DFT results

## aqueous cleavage of the Si-O bond of SiF-O at a corner of the cage Si4O6, whose other corners bear H (a cluster model of SiO2) by acid hydrolysis with H3O⁺, 3 added explicit waters, c(etchant) = 1 mol/L, along the associative path
LC-ωPBE-D3(BJ)/SMD//B3LYP-D4 results
remark: this method missed its lab check; probably too high, as the hydronium must stay beside the bond
Gibbs free energy of the third intermediate (adduct) relative to the separated reactants at 25 °C: 50.4 kJ/mol
Gibbs free energy change at 25 °C on going from the separated reactants to transition state 4 (breaking of the Si-O bond): 55.2 kJ/mol
Gibbs free energy change from the separated reactants to the product complex at 25 °C: -30.4 kJ/mol

## CuCl₂(001), reaction Cu* + Cl* + Hhfac(g) → Cu(hfac)* + HCl(g) at a top Cu atom (originally bonded to 4 Cl), 1.67 nm² surface cell
HSE06-D3(BJ)//r²SCAN+rVV10 results
remark: not checked against measurements; a lower magnetic state may exist
ΔE_uptake of the ligand: 1.65 eV

## missing O atom near the interface of amorphous Al₂O₃ with amorphous InGaZnO₄, site in the amorphous Al₂O₃ film, 3.1 Å off interface 2, CN = 3 (Al)
TASK results
remark: one site in one model; not converged with the cell's size; a lower structure may be missing; the same calculation in HSE06 missed its lab check
effective electron correlation energy, U_eff, of the defect in charge state +1: -0.45 eV

## anatase TiO₂ (I4₁/amd), H interstitial defect (Hᵢ), charge +1, Cs symmetry, atom: the defect's H, with 1 O as neighbours
r2SCAN results
largest eigenvalue of the on-site force-constant matrix (all other atoms held fixed): 44.7 eV/Å²
middle eigenvalue of the on-site force-constant matrix with all other atoms held fixed: 2.97 eV/Å²
minimum principal value of the onsite force-constant tensor Φii (all other atoms clamped): 2.01 eV/Å²
ΔZPE (H − D, harmonic approximation): 90 meV